DFT-r2SCAN predicts that AlIn$_2$GaAs$_4$ in P$\bar{4}$2m, no. 111 has a unit-cell parameter a of 5.875 Å, a cell length c of 5.911 Å, a ρ of 5.095 g cm⁻³, a mean nearest-neighbour distance of 2.514 Å and a mean As–neighbor distance (4 nearest neighbors) of 2.551 Å.